{"compound": "(001) silicon with a SiO2 overlayer", "system": "Si dangling bond (backed by three Si, a model of the Pb1 centre) with N in place of the Si near the interface, d_int = 0.7 Å (in Si, from interface #2)", "method": "HISS", "remark": "one site in one model; one charge is only metastable; the same calculation in HSE06 missed its lab check", "thermodynamic charge-state transition energy (0/-2) from the top of the silicon valence band [eV]": 2.02}